DFT results

DFT-HSE06 predicts that B27 titanium monosilicide(1 1 0) (slab thickness = 7.9 Å) (remark: doubtful: it includes the strain energy of another functional's geometry) has a surface energy of 1.98 J/m2.

DFT-r2SCAN gives the Ar(i)^0 defect in Rh5SiZr (P4/mmm) (28-atom cell, chemical potentials of the pure elements) a defect formation energy of 7.05 eV.

vdW-DF2 gives CaI6Sr2 (C2/m) (remark: doubtful) a mean electron mass of 0.80 m_e.

DFT-r2SCAN gives Ag2S4SiZn(0 1 0) (Pmn2_1) (slab thickness = 13.8 Å) a surface energy of 0.26 J/m2.

PET-OMat-S (machine-learned potential) gives the In(Ti)^0 defect (11-fold site) in Ga2InTi5 (I4/mcm) (32-atom cell, chemical potentials of the pure elements) a defect formation energy of 0.76 eV.

DFT-PBEsol predicts that the V(Ga)^0 defect in CuGaLa (P31m) (27-atom cell, chemical potentials of the pure elements) has a defect formation energy of 2.11 eV.

DFT-r2SCAN gives Ag2Br2Cl3Cs3(1 0 0) (I4/mmm) (slab thickness = 5.1 Å) a surface energy of 0.14 J/m2.

PET-OMat-S+D3(BJ) (machine-learned potential) predicts that a neutral As vacancy (site 3 of 3) in InAl4P2As3 (Cm) (30-atom cell, from the pure elements) has a defect formation energy of 3.79 eV.

PET-OMat-S (machine-learned potential) gives Ta substituting for Hf in HfPt2Ni (P4/mmm) (1 in 8) a substitution energy of 1.64 eV.

HLE16 gives lutetium orthophosphate(0 0 1) (I4_1/a) (slab thickness = 11.0 Å) a calculated band gap of 6.17 eV. Measurements on bulk LuPO4 (I41/amd) find a band gap of 8.3 eV.

DFT-PBEsol predicts that InPd3(3 1 1) (Pm-3m) (slab thickness = 7.2 Å) has a surface energy of 1.64 J/m2.

SG4 predicts that Au3Sr2 (Cmcm) (remark: doubtful: it includes the strain energy of another functional's geometry) has an energy of formation of -0.60 eV/atom.

DFT-HSE06 gives L12 MnPt3(3 1 1) (slab thickness = 4.7 Å) a net moment of 1.30 μB/atom.

DFT-r2SCAN predicts that Rh3W2Zn(1 1 0) (P4/mmm) (slab thickness = 3.9 Å) has a density of states within about 0.2 eV of the Fermi level of 1.051 states/eV per atom.

N12-SX gives a (100)-oriented film of AgCu7 (thickness: approx. 7 Å) a density of states within about 0.2 eV of the Fermi level of 0.287 states/eV per atom.

DFT-r2SCAN predicts that the Cd(Ag) defect in AgAl7 (Fm-3m) (1 in every 4 substituted) (remark: doubtful) has a density of states within about 0.4 eV of the Fermi level of 0.316 states/eV per atom.

r2SCAN+rVV10 predicts that Al substituting for Zn (12-fold site) in Sc2Cu2Zn3 (C2/m) (1 in 12) has a density of states within about 0.4 eV of the Fermi level of 0.561 states/eV per atom.

DFT-r2SCAN gives Hf4FeGa (P4/mcc) a lattice constant a of 6.430 Å, a lattice constant c of 5.551 Å, a density of 12.15 g/cm³, a mean distance to the nearest neighbour of 2.656 Å and a shortest distance between two atoms of 2.632 Å.

HSE03 predicts that C3Nb2V2(0 0 1) (C2/m) (slab thickness = 10.0 Å) (remark: doubtful: it includes the strain energy of another functional's geometry) has a surface energy of 2.38 J/m2.

HISS gives Cl3RbSr(1 0 0) (Pnma) (slab thickness = 7.9 Å) a calculated band gap of 6.49 eV.

DFT-PBEsol predicts that Cu2GaMg3Y3(10-10) (P-62m) (slab thickness = 19.3 Å) has a work function of 3.24 eV.

DFT-PBEsol gives LaVN2 (P3121) a lattice constant a of 5.532 Å, a lattice constant c of 6.575 Å, a density of 6.229 g/cm³, a mean distance to the nearest neighbour of 2.024 Å and a shortest distance between two atoms of 1.833 Å.

DFT-r2SCAN gives the Ge(N) defect in C2N4Si (Pn-3m) (1 in every 16 substituted) a substitution energy of 5.28 eV.

PET-OMat-S (machine-learned potential) gives the Cu(Pt) defect (site 3 of 4) in HfPt9Sn2 (P4/mmm) (1 in every 36 substituted) a substitution energy of 0.33 eV.